Compound  Symmetry  Functional  ΔHf [eV per atom]  experiment
Li2SiO3  Cmc21  r2SCAN meta-GGA  -2.73  formation enthalpy -1648.5 kJ/mol, or -2.8476 eV/atom (298 K)
Pb6I3Br11  C2/m  r2SCAN+rVV10  -0.89  -
lead actinium iodide PbAc2I2  R-3m, rhombohedral  vdW-DF3-opt2  -1.13  -
cesium rubidium scandium oxide CsRbSc2O4  P2/m, monoclinic  r2SCAN+rVV10  -2.94  -
Ba2ScInO5  Ima2  r2SCAN meta-GGA  -2.87  -
Pd5Pb4 intermetallic  P-3m1, trigonal  r2SCAN+rVV10  -0.17  -
Mn16Al26Pb5 intermetallic  P4/mmm, tetragonal  r2SCAN meta-GGA  -0.22  -
potassium lithium oxide KLiO  Cmce, orthorhombic  r2SCAN+rVV10  -1.60  -
YAc3 intermetallic  Pm-3m, cubic  DFT (PBE)  0.02  -
lithium palladium fluoride Li2PdF6  P-31m, trigonal  r2SCAN meta-GGA  -2.28  -
beta-NaFeO2-type magnesium silicon nitride  -  r2SCAN meta-GGA  -1.37  -
PdPt3S4  P42/m  r2SCAN+rVV10  -0.50  -